Simulation summary

## BaLa2In2S7 (space group No. 55)
r2SCAN+D4 results
ΔH_f: -1.9 eV per atom